DFT results

Q: What does r2SCAN give for Ag14AlSi (Amm2)?
A: The average volume of silver atoms by Bader partitioning is 17.3 Å3, the average volume of aluminum atoms by Bader partitioning is 11.8 Å3 and the average volume of silicon atoms by Bader partitioning is 17.8 Å3.